{"compound": "Cu-exchanged B-LAU zeolite with 0 Ge", "method": "The DFT code (rVV10)", "binding of N2 [kJ/mol]": 99.8, "binding of CO2 [kJ/mol]": 44.7, "density [g/cm³]": 1.98, "largest sphere that passes [Å]": 3.3}